Simulation summary

CaIrO3-type MgGeO$_3$, substitutional Cu on the Mg site by the study of a defect (r2SCAN, against HSE06's band edges) → mid-gap defect formation energy in the most favourable chemical-potential limit 0.48 eV
beta-Y$_2$Si$_2$O$_7$ [C2/m], Zn interstitial by the study of a defect (r2SCAN, against HSE06's band edges) → mid-gap defect formation energy in the most favourable chemical-potential limit 2.19 eV, formation energy of the interstitial with the Fermi level at midgap, referenced to the pure element 2.19 eV
MgB$_7$ [Imma], H interstitial by the study of a defect (r2SCAN, against HSE06's band edges) → mid-gap defect formation energy in the most favourable chemical-potential limit 0.95 eV
ZrMgN$_2$ [I4$_1$/amd], N vacancy defect by the study of a defect (r2SCAN, against HSE06's band edges) → mid-gap defect formation energy in the most favourable chemical-potential limit -0.64 eV
B1 PbSe, Co interstitial by the study of a defect (r2SCAN+rVV10, against HSE06's band edges) → mid-gap defect formation energy in the most favourable chemical-potential limit 1.48 eV, formation energy of the interstitial with the Fermi level at midgap, referenced to the pure element 1.48 eV
In$_2$BaSe$_4$ [Fddd], substitutional Mn on the In site by the study of a defect (r2SCAN+rVV10, against HSE06's band edges) → mid-gap defect formation energy in the most favourable chemical-potential limit 0.24 eV
In$_4$Sc$_2$O$_9$ [P$\bar{3}$c1], Li interstitial by the study of a defect (r2SCAN, against HSE06's band edges) → mid-gap defect formation energy in the most favourable chemical-potential limit -0.24 eV, formation energy of the interstitial with the Fermi level at midgap, referenced to the pure element -2.05 eV
polar orthorhombic ZrO$_2$, substitutional F on the O site by the study of a defect (r2SCAN, against HSE06's band edges, with one trapped carrier's self-interaction removed) → mid-gap defect formation energy in the most favourable chemical-potential limit -1.55 eV
pure-silica zeolite A (SiO$_2$), substitutional N on the O site by the study of a defect (r2SCAN, against HSE06's band edges) → mid-gap defect formation energy in the most favourable chemical-potential limit 2.53 eV
PtS [P42/m], interstitial Mg by the study of a defect (r2SCAN, against HSE06's band edges) → mid-gap defect formation energy in the most favourable chemical-potential limit 2.19 eV, formation energy of the interstitial with the Fermi level at midgap, referenced to the pure element -0.20 eV
MgCd3Te4 [Amm2], Na on Mg's site by the study of a defect (r2SCAN+rVV10, against HSE06's band edges, with one trapped carrier's self-interaction removed) → mid-gap defect formation energy in the most favourable chemical-potential limit 0.51 eV
ZnCd$_7$Te$_8$ [F$\bar{4}$3m], P interstitial by the study of a defect (r2SCAN+rVV10, against HSE06's band edges) → mid-gap defect formation energy in the most favourable chemical-potential limit 2.34 eV, formation energy of the interstitial with the Fermi level at midgap, referenced to the pure element 2.34 eV
Zn$_2$CdSe$_3$ [Cc], substitutional In on the Zn site by the study of a defect (r2SCAN+rVV10, against HSE06's band edges) → mid-gap defect formation energy in the most favourable chemical-potential limit -0.13 eV, defect formation energy at mid-gap on the lowest-energy site under the most favorable growth conditions -0.13 eV
WSn$_3$O$_6$ [C2/c], F interstitial by the study of a defect (r2SCAN+rVV10, against HSE06's band edges) → mid-gap defect formation energy in the most favourable chemical-potential limit 0.85 eV, formation energy of the interstitial with the Fermi level at midgap, referenced to the pure element -2.81 eV
Nb$_2$Mg$_4$O$_9$ [P$\bar{3}$c1], Au interstitial by the study of a defect (r2SCAN, against HSE06's band edges) → mid-gap defect formation energy in the most favourable chemical-potential limit 4.52 eV, Au_i formation energy (E$_F$ at midgap, elemental Au reference) 4.52 eV
monoclinic NbAlO$_4$, substitutional Cr on the Al site by the study of a defect (r2SCAN, against HSE06's band edges) → mid-gap defect formation energy in the most favourable chemical-potential limit 0.14 eV